We ran PBEsol+DMFT on the v(V)[0] defect in Ti₃VC₂N₂ (P4/mmm, #123) (supercell size: 32 atoms) and found that its maximum PM-phase persistent d-shell moment is 0.242 μ_B and its maximum equal-time d-shell moment is 1.730 μ_B.
When a neutral Ni vacancy in Ni2Sn3 (P63/mmc) (30-atom cell) is calculated with PBEsol+DMFT, the maximum PM-phase persistent d-shell moment is 0.035 μ_B and the maximum equal-time d-shell moment is 0.963 μ_B.